Simulation summary

a fit to the RPA's screening (on r2SCAN's bands) gives MgMoTeO6 [P21212] an inverse range of the screening of 1.36 Å⁻¹.
Boltzmann equation in PET-MAD, on a structure that the potential relaxed and DFT didn't predicts that Y2GeO5 [P21/m] (temperature: 300) has a mean lattice thermal conductivity at 300 K by the Boltzmann equation in a learned potential of 8.53 W/(m K), a lattice thermal conductivity in its best direction at 300 K by the Boltzmann equation in a learned potential of 10.38 W/(m K), a lattice thermal conductivity in its worst direction at 300 K by the Boltzmann equation in a learned potential of 5.16 W/(m K), a ratio of the best direction's lattice thermal conductivity to the worst's at 300 K by the Boltzmann equation in a learned potential of 2.01, a mean lattice thermal conductivity with one isotope of each element at 300 K by the Boltzmann equation in a learned potential of 8.55 W/(m K) and a mean width of the phonons, as a share of their frequency, at 300 K by the Boltzmann equation in a learned potential of 2.14 %.
DFT (r2SCAN) predicts that ordered Cd$_{0.125}$Zn$_{0.875}$Se [#216] has a shear modulus of 27 GPa and a Young's modulus of 71 GPa.
DFT (r2SCAN) predicts that magnesium indium selenide (MgInSe$_2$) [#123] has a net moment of 0.0 μB per atom.